At the HSE06 hybrid DFT level, TlTeI3 (P1) shows a net magnetic moment μ of 0.00 μ_B/atom.
At the r2SCAN meta-GGA level, Ca4GdBi3 (P-6c2) shows a net magnetic moment μ of 0.00 μ_B/atom.
At the GGA-PBEsol level, Ni3InSn2 (P6/mmm) shows a net magnetic moment μ of 0.00 μ_B/atom.
At the r2SCAN meta-GGA level, Bi3Te2S2 (C2/m) shows a net magnetic moment μ of 0.00 μ_B/atom.